First-principles data

Q: What does r²SCAN+rVV10 give for the band of the C-C stretch of CH bonded to two C and Ru (the lower in wavenumber of 2 such; one mode per cell) at the reacting site after the step RuCp2 → Ru(C5H5)* + C5H5* on bare (111)-oriented Al (1.1 nm² per periodic cell) (remark: the product may have lower forms)?
A: The mean internuclear distance r of the bonds taking part in the stretch is 1.427 angstrom and the longitudinal Cartesian force constant between the bonded atoms is 27.6 eV/Å².

Q: What does PBEsol ΔSCF on r²SCAN+rVV10 geometries give for a surface Ta atom (bonded to 5 N, and to Cl and Ta of the adsorbate; 0.5 Å below the adsorbate-free surface's top heavy atom; one of 2 alike) beside intact adsorbed TaCl5 on uncovered, distorted (100) face of TaN in its cubic phase (adsorbed at a surface density of 0.65 × 10¹⁴ per cm²) (remark: its lab check passed, but had no case like this; the thin slab distorts; the surface is metastable, as it has a lower form; the slab is probably too thin, so it may be 0.4 eV off; its calibration, in a metal, may not carry over)?
A: The Ta 4f7/2 core-level binding energy relative to EF (calibrated against one experimental peak) is 23.70 eV.

Q: What does HSE06-D3(BJ)//r²SCAN+rVV10 give for the etch step (*N)2(*NH)SiCl + HF(g) + H2O(g) → (*N)2(*NH)SiF + HCl(g) + H2O(g) (HF replacing Cl, with H2O as the proton's relay) on β-Si3N4(0001) with 6.0 × 10¹⁴ NH2/cm² and 6.0 × 10¹⁴ NH/cm² (A_cell = 1.50 nm²) (remark: r2SCAN+rVV10 missed its lab check on barriers; a higher saddle may lie on the way)?
A: The Ea (from the adsorbed state) is 1.98 eV.

Task: estimate the DFT (r2SCAN) result for an O atom (bonded to 3 In and 1 Zn; 3.95 Å from the defect) at interstitial H (charge +1; as a hydroxyl; nearest metals Zn at 2.6 Å, Ga at 2.8 Å, In at 2.8 Å, In at 2.8 Å and Ga at 2.9 Å) in amorphous indium gallium zinc oxide with an atomic ratio of In:Ga:Zn = 2:1:3 (remark: such values missed their lab check; a learned potential made the glass; includes a lasting rearrangement of the glass).
Answer: oxygen-17 quadrupolar coupling C_Q 2.96 MHz and EFG tensor asymmetry 0.59